DFT results

With rev-vdW-DF2, we obtain for MoW3Se2Te6 [Pm] ((001)-plane biaxial strain: -1.5%) a near-Fermi-level density of states (DOS, window half-width ≈ 0.4 eV) of 0.281 states/eV per atom, a strain energy of 6.087 meV per atom and a mean in-plane normal stress in the tension-positive convention of -2.723 GPa.

Calculations on Sc3HfCu8 [R3m] (on the lattice of Sc3HfIr8) with r²SCAN+SOC yield a near-Fermi-level density of states (DOS, window half-width ≈ 0.4 eV) of 0.820 states/eV per atom.

With PBE+D3(BJ), we obtain for Si8C7Ge [Pm] ((001)-plane biaxial strain: +1%) a near-Fermi-level density of states (DOS, window half-width ≈ 0.4 eV) of 0.080 states/eV per atom.

With PBEsol, we obtain for HfPt [P4/mmm] a near-Fermi-level density of states (DOS, window half-width ≈ 0.4 eV) of 0.881 states/eV per atom.

With LDA, we obtain for Pt8GeSi3 [P2/m] ((001)-plane biaxial strain: -0.5%) a near-Fermi-level density of states (DOS, window half-width ≈ 0.4 eV) of 0.257 states/eV per atom.

Calculations on W3C [Pnma] with WC yield a near-Fermi-level density of states (DOS, window half-width ≈ 0.4 eV) of 0.447 states/eV per atom.

With PBE, we obtain for Nb2AsP [Cm] (-3% uniaxial strain along [100]) a near-Fermi-level density of states (DOS, window half-width ≈ 0.4 eV) of 0.277 states/eV per atom.

Calculations on Cu8Ag2TaY [R3m] (under biaxial strain of +2% in the (0001) plane, other dimensions fixed) with r²SCAN yield a near-Fermi-level density of states (DOS, window half-width ≈ 0.4 eV) of 0.425 states/eV per atom, a strain energy of 10.71 meV per atom and a mean in-plane normal stress in the tension-positive convention of 6.098 GPa.